1. BaCaZr2O6 (Imm2): LDA calculated smallest direct gap 3.674 eV
2. wurtzite BeO (P63mc): HSE06@PBE calculated smallest direct gap 9.507 eV; vs measured: band gap = 10.6 eV
3. AlIn$_{2}$As$_{2}$Sb (100) (No. 44), 4.3 Å film: LDA calculated smallest direct gap 1.261 eV
4. VNbO$_{5}$ (010) (No. 8), 9.2 Å film: HSE calculated smallest direct gap 3.372 eV
5. GaAl$_{5}$N$_{6}$ (10$\bar{1}$0) (No. 157), 4.7 Å film: PBE+D3 calculated smallest direct gap 1.949 eV
6. α-quartz GeO2 (P3221): LDA calculated smallest direct gap 3.167 eV; vs measured: band gap = 6.6 eV (hexagonal, quartz type)
7. CdPbO2 (P21/m), (010) surface, 6.0 Å film: HSE06@PBE calculated smallest direct gap 3.267 eV
8. HfBaS$_{3}$ (No. 156): r²SCAN+rVV10 calculated smallest direct gap 1.959 eV
9. 2H-SiC (P63mc), (10-10) surface, 16.1 Å film, hydrogen-capped: HSE06@PBE calculated smallest direct gap 3.884 eV; vs measured: bulk SiC (3C, F-43m): smallest direct gap = 6.0 eV (298 K)
10. ordered Ga$_{0.5}$Al$_{0.5}$Sb (11$\bar{2}$0) (No. 160), 8.7 Å film: GGA-PBE calculated smallest direct gap 1.088 eV
11. ordered Sn$_{0.25}$Si$_{0.75}$ (100) (No. 12), 6.6 Å film, hydrogen-capped: AM05 calculated smallest direct gap 1.229 eV
12. Sn$_{2}$AuIrZr$_{2}$ (11$\bar{2}$0) (No. 160), 4.5 Å film: HSE (remark: doubtful: the step to a band edge, which was taken from another method's bands, may not hold here) calculated smallest direct gap 0.581 eV